PdFeOTe(100) slab (P4/nmm), 7.7 Å film | rMS-RPBEl | work function 4.46 eV
Pd2Cu(101) slab (I4/mmm), 13.2 Å film | r2SCAN+SOC | work function 4.77 eV
Ag3Cu(11-20) slab (P-6m2), 4.2 Å film | DFT-HSE06 (remark: doubtful) | work function 4.20 eV
BaAuGa2 (Cmcm), (001) surface, 14.4 Å film | DFT-r2SCAN | work function 3.12 eV
Ta4Pt(100) slab (I4/m), 3.5 Å film | DFT-HSE06 | work function 3.68 eV
Ba2Sr8Mg(100) slab (C2/m), 8.3 Å film | r2SCAN+D4 | work function 2.42 eV
SnReS4 (Pmma), nanosheet, 2 layers | rev-vdW-DF2 | work function 3.55 eV
γ-MoNi3(001) slab, 4.4 Å film | DFT-HSE06 | work function 4.88 eV
NbMo4(010) slab (Fmmm), 9.0 Å film | DFT-HSE06 | work function 4.58 eV
Nb5Se4(001) slab (I4/m), 6.8 Å film | DFT-PBEsol | work function 4.00 eV
sodium ozonide(010) slab (Imm2), 13.5 Å film | DFT-PBEsol | work function 5.38 eV
Hf4CoP(101) slab (P4/mcc), 8.1 Å film | DFT-HSE06 | work function 3.57 eV